First-principles data

compound	symmetry	theory	result
tetragonal La2CuAuAl6 intermetallic	P4mm	r2SCAN	reflectivity (450 nm) 55 %; reflectivity (550 nm) 57 %; reflectivity (633 nm) 59 %; reflectivity (650 nm) 60 %
cubic ScHfPdCu intermetallic	F-43m	r2SCAN	wavelength of the reflectance dip 410 nm; reflectivity at the dip wavelength 26 %